First-principles data

Within ωB97M-V//ωB97X-D3(BJ), the gas-phase dissociative electron attachment e⁻ + IrCp(CNMe) → IrCp + CNMe⁻ (as loosely held pieces) (CNMe: methyl isocyanide) (remark: not checked against measurements; a ground state's spin is unsure) is found to have a thermodynamic energy threshold E_thr at 0 K of 3.01 eV.
Lu/Ta co-substituted Hf₀.₅Zr₀.₅O₂ (monoclinic, P21/c) with cation fractions of 12.5% and 12.5%, respectively (stress-free, one quasi-random Hf12Zr12Lu4Ta4O64 cell) was studied in DFT-LDA (remark: not checked against measurements), where its ⟨ε∞⟩ equals 5.20.
Within PBEsol ΔSCF on r²SCAN+rVV10 geometries, an F atom (in a molecule with no bond to the surface; bonded to Cl; one of 2 alike) of intact adsorbed ClF3 on amorphous Al2O3 with 7.2 F per nm² (coverage 0.90 per nm²) (remark: its lab check passed, but had no case like this; one small patch, and a learned potential made the glass; the surface is metastable, as it has a lower form; partly dissociated, with a bond stretched by over 18%; a bond of the surface opens; less sure, as electrons probably drifted into a level that the hole pulls down) is found to have a F 1s core ionization energy (relative to the vacuum level of the surface with no adsorbate, calibrated using one experimental peak) of 693.81 eV.
a slab model of the antipolar orthorhombic Pbca ZrO₂ (100) surface (free-standing, 6 cation layers) (indexed on a 10.1 × 5.3 × 5.1 Å cell, with 1 × (O added as a peroxide) on each face per 27 Å² cell) was studied in r²SCAN+rVV10 (remark: not checked against measurements), where its average bond length d_avg in cation layer 1 from the surface (mean of both sides of the slab) equals 2.133 Å, its average bond length d_avg in cation layer 2 from the surface (mean of both sides of the slab) equals 2.126 Å and its average bond length d_avg in cation layer 3 from the surface (mean of both sides of the slab) equals 2.150 Å.
Within r²SCAN+rVV10//rev-vdW-DF2, SiH₂F(ads) on Si-terminated TiSi₂(111), C54 phase (remark: the same calculation in rev-vdW-DF2 missed its lab check) is found to have a formation energy referenced to gas-phase HF, SiH₄ and H₂ of -1.63 eV.
interstitial H near the interface of HfO2/SiO2 on Si(110) (1.7 Å into the amorphous HfO2 from interface 3, the second interface of SiO2 with HfO2, bonded to 1 O at charge +1, bonded to 2 Hf at charge -1) was studied in TASK (remark: one site in one model; the same calculation in HSE06 missed its lab check), where its effective U for charge state 0 equals -4.39 eV.
Ge on Si's site next to interstitial Co in diamond cubic Si (Fd-3m) (charge +1, spin 1, about C2v symmetry, nucleus: Co with 9 Si at 2.42 to 2.75 Å and 1 Ge at 2.77 Å, part of the defect and with the most spin) was studied in r²SCAN on HSE06 geometries (remark: transition-metal guests' couplings missed their lab check; the orbital term is left out, and may be large; in a test radical the isotropic part was over 25% off the all-electron value), where its ⁵⁹Co Fermi contact coupling constant equals -92.8 MHz and its ⁵⁹Co anisotropic HFCC T (A∥ = a_iso + 2T) equals 0.79 MHz.
Within r²SCAN-D4//PBE0-D3(BJ), the gas-phase reaction CH2CHCHCCCH2 → CH2CCCHCCH + H2 (remark: not checked against measurements) is found to have a reaction enthalpy ΔrH at T = 298 K of 197.7 kJ/mol.
Within HSE06 hybrid DFT, Sr on Al's site in wurtzite AlN (P63mc) (in its lowest form at each charge) (remark: not checked against measurements) is found to have a lowest eigenvalue of the elastic dipole tensor in charge state 0 (positive for lattice expansion) of 18.4 eV, an intermediate principal elastic dipole component, charge 0 (sign convention: positive = expansive) of 21.6 eV and a largest principal value of the elastic dipole tensor in charge state 0 (positive for lattice expansion) of 24.3 eV.
Snᵢ migration in β-SiC (path: the lowest for long-range travel, charge +4) was studied in r2SCAN meta-GGA (remark: a rival form or path lies close; not checked against measurements), where its migration volume (positive if pressure raises the barrier) equals 2.4 Å3, its minimum ∂Em/∂ε_biax over orientations, (001) plane, tensile strain positive equals -173 meV/%, its biaxial strain sensitivity of the activation energy for migration, (001) plane, tension positive, signed maximum over orientations equals 19 meV/%, its lower limit over orientations of the slope of hopping barrier versus tensile strain, uniaxial loading along [110] equals -188 meV/% and its largest (most positive) strain coefficient of the migration energy among orientations, under uniaxial tension along [110] equals 71 meV/%.
A C atom (bonded to 3 H and C; one of 4 alike) of intact adsorbed Hf(NEtMe)4 on hydroxylated (1̄11) surface of monoclinic HfO₂ with 2.3 terminal and 2.3 bridging OH groups per nm² (coverage 0.76 per nm²) was studied in r²SCAN+rVV10, where its bonded C–H distance equals 1.09 Å, its C–C bond length equals 1.52 Å and its perpendicular height above the outermost heavy atom of the adsorbate-free substrate equals 2.7 Å.
Within HSE06+rVV10 on r²SCAN+rVV10 geometries, one In atom on a substrate-free 1T-PtS₂ single layer with an isolated S vacancy in the upper atomic plane of S (remark: the same calculation in r2SCAN+rVV10 missed its lab check) is found to have an Eb at the lowest-energy site, relative to the free atom (positive = bound) of 2.98 eV, a ΔETS for atom permeation, referenced to the gas-phase atom of -0.71 eV, an energy at the most stable site relative to an adatom on the pristine sheet of -1.02 eV and an ETS for penetration vs. adatom on the pristine sheet of 1.26 eV.
Within transition-state theory on r²SCAN+rVV10, MoCl5 adsorbed on a full inhibitor layer of pyridine (bound by pyridine → C5H4N* + ½ H2; 4.7 per nm²), less one molecule per cell, on bare (110) face of tungsten (1.48 nm² cell) (remark: not checked against measurements; the inhibitors move aside, over an unknown barrier; with estimated vibrations) is found to have an Arrhenius Ea for molecular desorption at 400 °C of 4.72 eV, a log10 of the pre-exponential factor for molecular desorption in s⁻¹ at 400 °C of 18.7, a common logarithm of k_des in s⁻¹ for the molecularly adsorbed species leaving intact at 250 °C of -26.8, a common logarithm of k_des in s⁻¹ for the molecularly adsorbed species leaving intact at 400 °C of -16.7 and a common logarithm of k_des in s⁻¹ for the molecularly adsorbed species leaving intact at 550 °C of -10.2.
Within r²SCAN molecular dynamics, one impact of a neutral 4 eV Xe atom on uncovered Pt(111) substrate (incident at 45° from the normal, on a line that passes 1.53 Å from Pt at the top and 1.54 Å from Pt at the top, slab at 0 K, depths below the host's highest atom, negative above it) (remark: one trajectory, not a mean) is found to have an instantaneous slab kinetic energy (t = 1.3 fs) of 0.00 eV, an instantaneous slab kinetic energy (t = 27.2 fs) of 0.00 eV, an instantaneous slab kinetic energy (t = 53.7 fs) of 0.00 eV, an instantaneous slab kinetic energy (t = 80.2 fs) of 0.00 eV, an instantaneous slab kinetic energy (t = 107.2 fs) of 0.01 eV and an instantaneous slab kinetic energy (t = 136.3 fs) of 0.12 eV.
A C atom (bonded to 2 C and N) of intact adsorbed aniline on clean GaN(101̄0) (coverage 1.01 per nm²) was studied in PBEsol ΔSCF on r²SCAN+rVV10 geometries (remark: its lab check passed, but had no case like this; less sure, as electrons probably drifted into a level that the hole pulls down), where its C 1s core ionization energy (relative to the vacuum level of the surface with no adsorbate, calibrated using one experimental peak) equals 291.40 eV.
Within ωB97M-V//ωB97X-D3(BJ), Pt(CO)₂(OH₂)⁺ → CO⁺ + Pt(CO)(OH₂) (gas phase) (remark: not checked against measurements; a structure keeps a stray imaginary mode) is found to have a dissociation energy (T = 0 K) of 7.32 eV.
Within r2SCAN meta-GGA, a free-standing 0.72 nm thick (010) film of PtSi (Pnma) (4 atomic layers, 300 K, current along [100]) (remark: not checked against measurements) is found to have a Sharvin conductance per width GSh/W at a Fermi-level offset of -0.2 eV of 4.64 G₀/nm, a Sharvin conductance per width GSh/W at a Fermi-level offset of -0.1 eV of 5.13 G₀/nm, a Sharvin conductance per width GSh/W at a Fermi-level offset of +0.1 eV of 4.34 G₀/nm and a Sharvin conductance per width GSh/W at a Fermi-level offset of +0.2 eV of 4.08 G₀/nm.
Within r²SCAN+rVV10, the reaction Hf(NMe2)4 → C8H23HfN4* + H* (by C-H scission, with the H going to the surface's N; Hf(NMe2)4 = tetrakis(dimethylamido)hafnium) on bare TiN(100) (1.16 nm² cell) (remark: not checked against measurements) is found to have an energy of the adsorbed products relative to the separated reactants of -1.96 eV.
Within r²SCAN-D4//PBE0-D3(BJ), the gas-phase reaction Ag(NEt2) → Ag(NHEt) + C2H4 (remark: not checked against measurements; the program warned about an electronic state) is found to have a single-step barrier height in enthalpy at 298 K of 189.0 kJ/mol.
Within rev-vdW-DF2//r²SCAN+rVV10, the removal of one surface atom as AlI3(g) on initially bare NiAl(110), after adsorbing 13.0 I per nm² (0.92 nm² cell) (remark: not checked against measurements; a rebuilt layer, which a real surface needn't reach; an upper bound) is found to have a ΔE_removal at the most favorable site found, with any ligands drawn from the surface of -0.37 eV.
Within LC-ωPBE-D3(BJ)/SMD//B3LYP-D4, the aqueous cleavage of the Si-Si bond of Si(SiH3)(SnH3)(OH)-SiH3 (a cluster model of SiGeSn) by OH⁻ (3 further explicit waters, etchant at 1 mol/L, associative path) (remark: this method missed its lab check; the change with temperature is unreliable) is found to have a log10 k (Eyring, per bond, k in s⁻¹, 80 °C, 1 M etchant) of 4.9.
Within scalar-relativistic Hartree-Fock, an isolated pair of neutral Sc and Pb atoms (lowest electronic state found, relative to the separate atoms) (remark: not checked against measurements) is found to have an energy relative to the separated atoms at R = 0.7 Å of 769.6 eV, an energy relative to the separated atoms at R = 0.8 Å of 467.9 eV and an energy relative to the separated atoms at R = 0.9 Å of 298.2 eV.
An In atom (bonded to 6 O at 2.12 to 2.22 Å) in amorphous InGaZnO4 of low density (5.53 g/cm³) (defect-free, quenched sample 6) was studied in r²SCAN with semicore states (remark: such values missed their lab check, which had only other elements; a learned potential made the glass), where its ¹¹⁵In NMR quadrupolar coupling parameter C_Q equals 146 MHz.
V_O–2H complex near the interface of a-Al₂O₃ on a-SiO₂ (2.1 Å into the amorphous Al2O3 from interface 1) was studied in HSE06 hybrid DFT (remark: one site in one model; an unsure charge correction; a lower structure may be missing; the passivant doesn't stay bonded at the defect; not checked against measurements), where its binding energy of 2 H atoms relative to separate interstitials 2.1 Å into amorphous Al₂O₃ (positive if bound), Fermi level at the amorphous Al₂O₃ valence-band edge equals -0.83 eV.
The reaction H* + H* → H2(g) (recombinative desorption) at two neighbouring rebonded atoms at a step's foot (Ge-H and Ge-H) on otherwise clean silicon (001) surface with (2×1) terraces separated by rebonded SB steps (4.73 nm² cell) was studied in RPBE//r²SCAN+rVV10 (remark: r2SCAN+rVV10 missed its lab check on barriers; a structure isn't fully relaxed; the steps were kept buckled, though a level form with spins is lower in some methods), where its energy barrier equals 1.36 eV and its reverse reaction barrier relative to the adsorbed product state equals 0.41 eV.
CpH adsorbed on Ru(0001), with a quarter layer of O in hcp hollows (2×2) (coverage 0.99 per nm², intact) was studied in r²SCAN+rVV10 (remark: a bond of the surface opens), where its net charge of the adsorbed species by Bader partitioning equals 0.26 e and its ΔΦ equals -0.91 eV.
Within r²SCAN+rVV10//rev-vdW-DF2, cyclo[C(CH₂CH₃)CHCH(O)CHCHCH]* + O* → cyclo[C(CHCH₃)CHCH(O)CHCHCH]* + OH* on Mo(111) (remark: the same calculation in rev-vdW-DF2 missed its lab check) is found to have an activation energy relative to the separately adsorbed reactants of 0.76 eV.
Within one-shot HSE06 on r²SCAN+rVV10 orbitals and geometries, a freestanding (101)-oriented Hf₀.₅Zr₀.₅O₂ thin film 8 cation layers thick, cut from the ferroelectric orthorhombic Pca2_1 phase (polar axis c, Hf and Zr in alternate planes, with 2 H2O taken up on each face per 37 Å² cell) (remark: not checked against measurements; it may have no barrier to the lower form; sensitive to the arrangement of H; only metastable; the k-mesh can miss a band edge) is found to have a bulk-referenced electron affinity (positive polarization face) of -0.07 eV and a χ (bulk CBM, P⁻ surface) of 2.92 eV.
Within PBE0-D3(BJ)/SMD//B3LYP-D4, Si–Br cleavage of SiH₃-Br by F⁻ (in water) (3 further explicit waters, etchant at 1 mol/L, associative path) (remark: this method missed its lab check; the change with temperature is unreliable; rough, as its top isn't a saddle) is found to have a log10 k (Eyring, per bond, k in s⁻¹, 80 °C, 1 M etchant) of 7.2.
the gas-phase dissociative ionization e⁻ + Br2 → Br⁺ + Br + 2 e⁻ (parent molecule: bromine) was studied in r²SCAN-D4//ωB97X-D3(BJ), where its thermodynamic energy threshold E_thr at 0 K equals 13.80 eV.
the electron-attachment-induced cleavage of vapor-phase MoH₂Cl into neutral MoHCl and the atomic hydrogen anion was studied in PBE0-D3(BJ)//ωB97X-D3(BJ) (remark: not checked against measurements), where its thermodynamic energy threshold E_thr at 0 K equals 1.78 eV.
the gas-phase reaction MoO2Cl → MoOCl + O was studied in a collision-limit estimate on r²SCAN-D4//PBE0-D3(BJ) with Lindemann falloff (remark: not checked against measurements), where its log10 of the upper limit to the rate constant in s⁻¹ at 300 °C in 100 Pa of N₂ equals -43.0.